Relaxed structures from a DFT study of Au on B's site at the As core of the 90° Shockley partial in BAs (F-43m)

They can include metastable forms and reference structures, such as a clean host or a free molecule. Learned potentials proposed many of the starting structures, and made any amorphous part.

The defect in the dipole's cell (As288AuB287, charge +2), relaxed in r2SCAN:
576
Lattice="16.5858 -16.6472 0.0114 18.557 16.6472 -0.0169 0 0 13.5337" pbc="T T T"
As 17.325 -14.202 0.035
B 19.241 -13.5 0.032
As 13.289 -11.425 0.019
As 19.146 -11.428 0.022
B 15.24 -10.732 0.021
B 21.064 -10.717 0.014
As 9.286 -8.66 0.01
As 21.028 -8.667 0.012
As 15.201 -8.648 0.017
B 17.157 -7.967 0.016
As 22.962 -5.958 0.003
As 17.172 -5.889 0.018
B 24.903 -5.338 0.008
B 7.26 -5.169 0.011
B 13.262 -5.168 0.011
B 19.131 -5.211 0.013
As 24.903 -3.321 0.003
As 30.6 -3.178 0.022
As 7.189 -3.074 0.008
As 13.341 -3.08 0.014
As 19.209 -3.136 0.02
B 21.172 -2.465 0.015
B 3.214 -2.428 0.033
B 15.352 -2.412 0.014
As 21.35 -0.384 0.03
As 32.289 -0.358 0.039
As 15.576 -0.336 0.029
B 23.332 0.261 0.035
B 17.56 0.352 0.015
As 23.763 2.34 0.01
As 17.801 2.426 0.016
As 29.987 2.416 0.019
As 6.488 2.484 0.012
As 12.068 2.55 0.025
B 19.793 3.115 0.014
B 31.936 3.139 0.012
B 14.004 3.178 0.009
As 14.082 5.23 0.009
As 19.899 5.194 0.011
B 16.025 5.908 0.007
B 21.884 5.871 0.011
B 27.855 5.865 -0.005
As 10.25 7.976 -0.009
As 16.054 7.972 0.008
As 21.911 7.962 0.008
B 12.187 8.647 0.005
B 17.997 8.665 0.006
B 23.88 8.656 0.005
As 12.169 10.694 0.01
As 17.972 10.74 0.008
As 23.859 10.757 0.004
B 14.086 11.404 0.005
B 19.914 11.435 0.008
As 19.831 13.514 0.013
B 15.914 14.197 0.014
As 2.989 -0.336 0.08
B 30.293 0.328 0.063
B 0.997 0.357 0.056
B 6.74 0.389 0.086
B 11.607 0.566 0.295
B 9.952 0.558 0.993
As 9.326 2.538 1.533
As 10.303 -3.002 1.596
B 7.362 5.954 1.646
As 14.401 -14.202 1.721
B 16.332 -13.498 1.722
As 16.232 -11.424 1.714
As 22.036 -11.404 1.698
B 12.284 -10.734 1.71
B 18.168 -10.736 1.711
As 18.128 -8.664 1.708
As 23.928 -8.661 1.683
As 12.25 -8.637 1.702
B 8.294 -7.96 1.707
B 14.218 -7.951 1.71
B 20.068 -7.979 1.704
B 25.873 -8.014 1.694
As 25.863 -5.985 1.701
As 14.231 -5.861 1.711
As 20.078 -5.916 1.707
As 8.29 -5.832 1.698
B 22.023 -5.257 1.698
B 27.769 -5.255 1.703
B 16.209 -5.19 1.71
B 10.28 -5.123 1.655
As 22.077 -3.197 1.705
As 27.717 -3.182 1.706
As 4.239 -3.101 1.724
As 16.289 -3.109 1.717
B 24.023 -2.581 1.705
B 29.625 -2.496 1.709
B 6.2 -2.367 1.734
B 12.384 -2.352 1.687
B 18.272 -2.429 1.711
As 24.181 -0.528 1.706
As 18.456 -0.351 1.722
As 29.326 -0.446 1.71
Au 26.654 0.062 1.707
B 20.437 0.336 1.711
B 14.695 0.365 1.732
B 33.224 0.357 1.713
As 14.905 2.443 1.706
As 20.745 2.406 1.706
As 3.636 2.453 1.716
As 26.911 2.53 1.696
B 16.867 3.128 1.705
B 22.793 3.066 1.702
B 28.933 3.107 1.7
B 5.518 3.188 1.693
B 11.18 3.298 1.684
As 16.971 5.203 1.701
As 22.869 5.161 1.699
As 28.874 5.204 1.695
As 11.207 5.305 1.693
B 24.872 5.828 1.697
B 13.144 5.936 1.693
B 18.934 5.893 1.7
As 13.157 7.978 1.695
As 18.969 7.972 1.699
As 24.882 7.958 1.694
B 15.088 8.666 1.695
B 20.929 8.663 1.698
As 15.062 10.728 1.696
As 20.909 10.749 1.699
B 16.987 11.43 1.697
B 22.865 11.457 1.698
As 16.902 13.502 1.698
B 18.822 14.205 1.701
As 18.609 16.299 1.71
As 12.732 -0.279 1.772
B 3.963 0.373 1.781
As 6.028 -0.268 1.875
As 9.85 -0.234 3.03
B 9.398 -2.301 3.296
B 8.351 3.266 3.251
As 8.331 5.29 3.32
As 17.324 -14.202 3.415
B 19.24 -13.496 3.414
As 13.289 -11.428 3.403
As 19.145 -11.428 3.405
B 15.24 -10.734 3.405
B 21.068 -10.731 3.395
As 9.284 -8.662 3.401
As 15.202 -8.651 3.401
As 21.03 -8.675 3.396
B 17.157 -7.969 3.399
B 22.963 -7.999 3.38
B 11.255 -7.941 3.39
As 22.961 -5.96 3.393
As 17.174 -5.891 3.401
As 11.257 -5.824 3.374
B 24.903 -5.342 3.392
B 13.251 -5.154 3.402
B 19.132 -5.211 3.397
B 7.308 -5.111 3.4
As 24.901 -3.325 3.407
As 30.603 -3.177 3.394
As 13.307 -3.058 3.414
As 19.211 -3.136 3.4
As 7.295 -2.972 3.397
B 21.173 -2.465 3.395
B 3.196 -2.432 3.408
B 15.334 -2.406 3.412
As 21.351 -0.385 3.389
As 32.293 -0.358 3.386
As 2.963 -0.339 3.426
B 23.332 0.26 3.377
B 30.298 0.326 3.355
B 0.984 0.358 3.411
B 11.791 0.394 3.447
B 17.546 0.353 3.428
As 23.762 2.337 3.395
As 17.8 2.427 3.402
As 29.987 2.415 3.384
As 12.032 2.482 3.376
As 6.466 2.55 3.399
B 25.879 3.011 3.416
B 13.981 3.142 3.391
B 19.794 3.116 3.394
B 31.937 3.138 3.391
As 25.86 5.146 3.415
As 14.07 5.21 3.386
As 19.901 5.197 3.391
B 16.017 5.895 3.389
B 21.888 5.876 3.387
B 27.855 5.863 3.394
B 10.253 5.96 3.374
As 10.252 7.987 3.384
As 16.048 7.965 3.387
As 21.919 7.971 3.387
B 12.189 8.652 3.377
B 17.992 8.66 3.389
B 23.894 8.674 3.385
As 12.171 10.697 3.378
As 17.967 10.736 3.388
As 23.886 10.788 3.384
B 14.088 11.406 3.386
B 19.908 11.431 3.389
As 19.82 13.509 3.389
B 15.917 14.198 3.383
B 26.791 -2.621 3.511
As 15.547 -0.33 3.454
B 6.921 0.555 3.697
As 26.453 -0.646 3.979
B 8.567 0.548 4.405
As 9.193 2.515 4.933
As 10.289 -3 5.046
As 24.197 -0.59 5.003
B 7.369 5.942 5.032
As 14.394 -14.209 5.105
B 16.328 -13.504 5.107
As 16.23 -11.428 5.099
As 22.033 -11.396 5.096
B 12.285 -10.74 5.094
B 18.167 -10.738 5.097
As 18.127 -8.666 5.094
As 23.933 -8.665 5.07
As 12.252 -8.644 5.084
B 8.29 -7.959 5.092
B 14.219 -7.955 5.091
B 20.066 -7.981 5.087
B 25.872 -8.004 5.084
As 25.871 -5.976 5.093
As 14.235 -5.866 5.09
As 20.076 -5.92 5.091
As 8.289 -5.838 5.089
B 22.016 -5.259 5.083
B 27.813 -5.336 5.101
B 16.213 -5.192 5.091
B 10.272 -5.122 5.07
As 27.799 -3.314 5.125
As 22.061 -3.209 5.092
As 4.219 -3.119 5.09
As 16.301 -3.113 5.096
B 23.989 -2.607 5.086
B 29.649 -2.5 5.09
B 6.16 -2.37 5.087
B 18.286 -2.428 5.093
B 12.335 -2.347 5.124
As 18.495 -0.351 5.103
As 29.498 -0.394 5.078
B 20.476 0.34 5.089
B 3.843 0.369 5.132
B 33.221 0.351 5.089
As 14.891 2.442 5.096
As 20.748 2.412 5.083
As 27.001 2.355 5.121
As 3.632 2.458 5.096
B 16.863 3.123 5.089
B 22.778 3.08 5.071
B 28.967 3.098 5.095
B 5.522 3.206 5.095
B 11.13 3.172 5.059
As 11.18 5.234 5.064
As 16.969 5.201 5.084
As 22.862 5.173 5.078
As 28.884 5.187 5.083
B 13.124 5.9 5.071
B 18.934 5.888 5.082
B 24.854 5.867 5.085
As 13.148 7.954 5.069
As 18.968 7.968 5.081
As 24.875 7.973 5.079
B 15.084 8.649 5.074
B 20.927 8.656 5.08
As 15.063 10.711 5.072
As 20.904 10.742 5.078
B 16.988 11.426 5.077
B 22.857 11.445 5.076
As 16.907 13.502 5.076
B 18.829 14.204 5.082
As 18.625 16.299 5.09
As 5.794 -0.287 5.178
As 12.499 -0.257 5.25
B 14.577 0.372 5.155
B 27.559 0.318 5.273
As 8.67 -0.267 6.411
B 9.138 -2.331 6.671
As 23.76 2.364 6.747
B 8.347 3.246 6.662
As 8.322 5.274 6.722
As 17.328 -14.202 6.801
B 19.243 -13.498 6.798
As 13.285 -11.437 6.789
As 19.149 -11.425 6.789
B 15.237 -10.735 6.791
B 21.068 -10.711 6.781
As 9.283 -8.672 6.784
As 15.2 -8.651 6.786
As 21.036 -8.657 6.78
B 11.255 -7.957 6.772
B 17.157 -7.966 6.785
B 22.972 -7.98 6.762
As 17.175 -5.887 6.787
As 22.981 -5.933 6.774
As 11.269 -5.848 6.755
B 24.922 -5.286 6.782
B 7.257 -5.167 6.78
B 13.26 -5.171 6.78
B 19.136 -5.205 6.782
As 24.955 -3.243 6.785
As 30.634 -3.204 6.771
As 7.187 -3.075 6.775
As 13.341 -3.082 6.783
As 19.219 -3.128 6.789
B 26.888 -2.616 6.805
B 21.186 -2.454 6.781
B 3.213 -2.429 6.797
B 15.353 -2.412 6.784
As 21.423 -0.378 6.758
As 32.328 -0.367 6.795
As 2.988 -0.337 6.843
As 15.584 -0.336 6.802
B 23.446 0.294 6.754
B 30.366 0.301 6.792
B 0.996 0.356 6.817
B 17.575 0.351 6.79
As 17.807 2.426 6.783
As 29.997 2.377 6.789
As 6.488 2.482 6.779
As 12.068 2.55 6.792
B 25.834 3.028 6.754
B 19.801 3.112 6.779
B 31.938 3.129 6.787
B 14.004 3.178 6.775
As 25.852 5.143 6.76
As 14.082 5.23 6.771
As 19.9 5.192 6.777
B 10.251 5.936 6.751
B 16.024 5.908 6.772
B 21.884 5.867 6.775
B 27.845 5.851 6.769
As 10.253 7.968 6.76
As 16.054 7.972 6.771
As 21.91 7.96 6.773
B 12.199 8.615 6.765
B 17.996 8.664 6.771
B 23.877 8.66 6.773
As 12.192 10.646 6.77
As 17.972 10.739 6.77
As 23.857 10.757 6.77
B 14.101 11.383 6.762
B 19.914 11.434 6.772
As 19.83 13.513 6.775
B 15.937 14.188 6.772
B 6.739 0.388 6.852
As 27.175 -0.605 6.98
B 11.606 0.566 7.063
B 9.951 0.558 7.76
As 9.326 2.535 8.299
As 23.93 -8.661 8.449
B 10.279 -5.121 8.421
As 10.303 -3.003 8.362
B 7.363 5.954 8.413
As 14.413 -14.209 8.487
B 16.338 -13.498 8.489
As 16.235 -11.424 8.481
As 22.037 -11.404 8.465
B 12.258 -10.777 8.477
B 18.172 -10.731 8.478
As 12.236 -8.665 8.469
As 18.135 -8.657 8.475
B 8.292 -7.957 8.474
B 14.209 -7.965 8.477
B 20.076 -7.965 8.471
B 25.871 -8.014 8.461
As 25.87 -5.984 8.468
As 14.227 -5.869 8.478
As 20.094 -5.899 8.474
As 8.29 -5.833 8.465
B 27.812 -5.365 8.471
B 16.207 -5.192 8.477
B 22.044 -5.223 8.465
As 27.813 -3.355 8.473
As 22.117 -3.153 8.472
As 4.237 -3.1 8.491
As 16.293 -3.109 8.484
B 29.694 -2.579 8.474
B 24.071 -2.497 8.471
B 6.198 -2.366 8.501
B 12.383 -2.351 8.454
B 18.28 -2.427 8.479
As 29.45 -0.543 8.474
As 18.502 -0.352 8.488
As 24.28 -0.42 8.474
As 12.733 -0.279 8.539
B 20.52 0.337 8.479
B 26.202 0.282 8.471
B 3.959 0.373 8.548
B 14.697 0.367 8.499
B 33.245 0.351 8.48
As 26.748 2.316 8.467
As 14.907 2.445 8.473
As 20.764 2.409 8.472
As 3.636 2.453 8.483
B 28.882 2.977 8.467
B 16.87 3.129 8.472
B 22.799 3.066 8.469
B 5.519 3.188 8.46
B 11.18 3.296 8.451
As 28.833 5.121 8.462
As 16.971 5.204 8.468
As 22.869 5.164 8.466
As 11.208 5.301 8.46
B 24.865 5.845 8.464
B 13.148 5.926 8.459
B 18.935 5.892 8.467
As 13.166 7.961 8.462
As 18.967 7.972 8.466
As 24.879 7.963 8.46
B 15.093 8.66 8.462
B 20.928 8.661 8.465
As 15.072 10.719 8.464
As 20.907 10.749 8.466
B 16.995 11.425 8.464
B 22.862 11.458 8.465
As 16.913 13.495 8.465
B 18.829 14.203 8.467
As 18.621 16.297 8.477
As 6.025 -0.269 8.641
As 9.848 -0.235 9.796
As 27.179 -0.605 9.959
B 8.351 3.263 10.017
B 22.972 -7.982 10.144
As 11.257 -5.827 10.138
B 26.887 -2.614 10.141
B 9.399 -2.3 10.062
As 29.997 2.376 10.147
As 12.032 2.481 10.143
As 8.331 5.287 10.085
B 10.253 5.956 10.14
As 10.254 7.979 10.148
As 17.327 -14.201 10.184
B 19.243 -13.494 10.182
As 13.287 -11.439 10.167
As 19.149 -11.425 10.171
B 15.238 -10.737 10.169
B 21.072 -10.725 10.161
As 9.282 -8.672 10.161
As 15.202 -8.654 10.166
As 21.038 -8.665 10.161
B 17.158 -7.967 10.165
B 11.25 -7.945 10.154
As 17.178 -5.889 10.165
As 22.98 -5.935 10.156
B 24.922 -5.288 10.153
B 13.249 -5.155 10.168
B 19.138 -5.204 10.162
B 7.307 -5.108 10.166
As 24.954 -3.244 10.158
As 30.635 -3.203 10.18
As 13.308 -3.059 10.179
As 19.223 -3.128 10.165
As 7.294 -2.972 10.163
B 21.189 -2.453 10.162
B 3.195 -2.431 10.178
B 15.335 -2.405 10.176
As 21.425 -0.378 10.194
As 32.33 -0.366 10.164
As 2.962 -0.339 10.198
As 15.556 -0.33 10.215
B 23.447 0.296 10.192
B 30.368 0.3 10.159
B 0.983 0.357 10.185
B 11.79 0.395 10.213
B 17.563 0.354 10.187
As 17.807 2.428 10.167
As 23.761 2.365 10.193
As 6.465 2.549 10.166
B 25.834 3.029 10.18
B 13.981 3.143 10.159
B 19.802 3.114 10.162
B 31.938 3.128 10.15
As 25.852 5.144 10.166
As 14.07 5.21 10.157
As 19.902 5.195 10.158
B 16.017 5.896 10.158
B 21.888 5.873 10.157
B 27.845 5.852 10.154
As 16.048 7.965 10.158
As 21.918 7.971 10.155
B 12.201 8.621 10.151
B 17.992 8.66 10.158
B 23.892 8.679 10.151
As 12.194 10.649 10.153
As 17.968 10.735 10.159
As 23.885 10.79 10.151
B 14.103 11.386 10.163
B 19.908 11.431 10.158
As 19.819 13.509 10.16
B 15.939 14.189 10.159
B 6.919 0.555 10.463
B 8.566 0.548 11.17
B 27.56 0.319 11.668
As 9.193 2.515 11.7
As 23.934 -8.665 11.832
As 12.253 -8.643 11.846
B 25.872 -8.004 11.842
As 25.871 -5.975 11.846
B 22.017 -5.259 11.847
B 27.812 -5.334 11.841
B 10.273 -5.122 11.834
As 27.798 -3.312 11.823
As 10.29 -3 11.81
As 27.001 2.358 11.813
B 28.967 3.099 11.839
B 11.13 3.173 11.827
As 11.18 5.233 11.832
As 28.885 5.187 11.84
B 7.37 5.942 11.797
B 13.124 5.901 11.846
B 18.935 5.889 11.85
B 24.854 5.869 11.841
As 18.968 7.968 11.849
As 24.875 7.976 11.842
B 20.928 8.657 11.848
As 20.904 10.743 11.847
B 22.858 11.445 11.845
As 14.395 -14.209 11.871
B 16.328 -13.504 11.873
As 16.23 -11.428 11.864
As 22.033 -11.396 11.862
B 12.285 -10.739 11.855
B 18.167 -10.738 11.861
As 18.127 -8.665 11.858
B 8.291 -7.958 11.853
B 14.219 -7.954 11.855
B 20.066 -7.981 11.851
As 14.235 -5.866 11.854
As 20.077 -5.92 11.854
As 8.289 -5.837 11.852
B 16.214 -5.192 11.855
As 22.062 -3.209 11.852
As 4.219 -3.118 11.859
As 16.302 -3.113 11.859
B 23.99 -2.606 11.856
B 29.649 -2.499 11.859
B 6.16 -2.369 11.855
B 18.286 -2.427 11.856
B 12.336 -2.346 11.889
As 24.195 -0.588 11.942
As 18.496 -0.35 11.865
As 29.498 -0.393 11.871
As 5.793 -0.286 11.947
B 20.476 0.341 11.862
B 3.843 0.37 11.902
B 14.577 0.373 11.916
B 33.22 0.351 11.877
As 14.891 2.442 11.862
As 20.748 2.413 11.861
As 3.632 2.459 11.864
B 16.864 3.124 11.854
B 22.778 3.082 11.867
B 5.522 3.206 11.861
As 16.97 5.201 11.852
As 22.862 5.175 11.854
As 13.148 7.954 11.851
B 15.084 8.649 11.85
As 15.063 10.711 11.855
B 16.988 11.426 11.852
As 16.907 13.502 11.857
B 18.829 14.205 11.858
As 18.625 16.299 11.872
As 12.5 -0.257 12.012
As 26.453 -0.638 12.963
As 8.67 -0.265 13.177
B 26.791 -2.616 13.436
B 9.141 -2.332 13.438
B 8.347 3.247 13.429
B 11.26 -7.951 13.536
B 22.963 -7.997 13.526
As 11.271 -5.842 13.519
B 25.879 3.018 13.517
As 25.859 5.152 13.51
As 8.322 5.277 13.488
B 10.251 5.941 13.517
